Simulation summary

1. CuMnNi$_2$ (C2/c, No. 15): HISS (remark: not the ground state) net moment 1.59 μB/atom
2. CNVZr$_2$ (C2, No. 5): HSE12s density of states within about 0.2 eV of the Fermi level 0.276 states/eV per atom
3. titanium monosilicide (TiSi) (Cmcm, No. 63): HSE volume 14.6 Å³/atom
4. SnPb3SSe2Te (Pmm2): r²SCAN mean distance from Sn to its 6 nearest neighbours 3.080 Å
5. CdSeTeZn (P3m1, No. 156): r²SCAN (remark: without LO-TO splitting) top optical phonon 221 cm-1
6. GeO$_4$Rh (Cmmm, No. 65), +2% uniaxial strain along [010], other dimensions held: HSE lowest optical phonon at the zone centre (negative if imaginary) 160.8 cm⁻¹
7. Ta5VPd4 (Cmmm): PET-MAD-S 1.6 (machine-learned potential) transverse speed of sound in a polycrystal 1.889 km/s, elastic Debye temperature 250.2 K
8. Ag$_2$K$_2$S$_4$Th (C2/m, No. 12), -0.8% uniaxial strain along [100]: HSE lattice constant a 15.03 Å, lattice constant b 4.188 Å, lattice constant c 7.752 Å, density 4.758 g/cm³, mean distance to the nearest neighbour 2.747 Å, shortest distance from Ag to its first shell of neighbours 2.541 Å